Simulation summary

| formula | symmetry | method | volumetric mass density [g/cm3] | cohesive energy (E_coh) [eV/atom] |
|---|---|---|---|---|
| RbScInSe3 | C2/m | r²SCAN+rVV10 | 4.40 | 4.08 |